Computed values

compound & space group & functional & Re εr at 633 nm wavelength & imaginary dielectric function ε2(633 nm) \\
\hline
monoclinic Ge5 La4 Si2 & P2/m & r²SCAN & -3.8 & 19 \\
Ca3TlN & Pm-3m & r²SCAN & 1.8 & 5.3 \\
rhombohedral Rh2 Sc2 Zn15 & R-3m & r²SCAN & -8.7 & 16 \\
cubic Ni2 Sc1 Zn1 & Fm-3m & r²SCAN & -4.1 & 13 \\
cubic Ge6 Ir7 Sc4 & Im-3m & r²SCAN & 22 & 16 \\
TaNb2 & I4/mmm & r²SCAN & -2.2 & 13 \\
tetragonal Cu2 Ge2 La1 & I4/mmm & r²SCAN & 2.2 & 15 \\
trigonal As2 C2 Ta1 Ti3 & P3m1 & r²SCAN & 3.4 & 17 \\
orthorhombic Pt2 Sc5 & Ibam & r²SCAN & 0.07 & 18 \\
tetragonal In1 Mn1 Ni2 & I4/mmm & r²SCAN & -1.9 & 14 \\
hexagonal Al1 Hf6 P2 & P-62m & r²SCAN & -3.0 & 29 \\
tetragonal Au1 Ga2 Mn1 Rh4 & P4/mmm & r²SCAN & 3.1 & 21 \\
orthorhombic As1 S1 Tm1 & Pnma & r²SCAN & -1.5 & 12 \\
SrIrGaSn & R3m & r²SCAN & -8.2 & 13 \\
Ba3Pt4In2 & C2/m & r²SCAN & 1.5 & 13 \\
cubic Cu1 Ga1 Sr1 & P2_13 & r²SCAN & -5.4 & 19 \\
Y2Rh2In & C2/c & r²SCAN & -0.11 & 17 \\
tetragonal Mg4 S5 Sc1 & I4/mmm & r²SCAN & 3.7 & 1.1 \\
tetragonal Al4 Ni1 Rh5 & P4/mmm & r²SCAN & -0.28 & 24 \\
Mg2NbIr2 & Cmmm & r²SCAN & 2.8 & 26 \\
TiMoIr6 & P4/mmm & r²SCAN & 6.8 & 49 \\
orthorhombic B2 Ir2 Tb1 & Fddd & r²SCAN & 6.9 & 10 \\
orthorhombic Pd1 Pt1 Zn1 & Cmcm & r²SCAN & -7.1 & 17 \\
cubic ordered Hf0.5Ti0.5Nb & F-43m & r²SCAN & -4.0 & 13 \\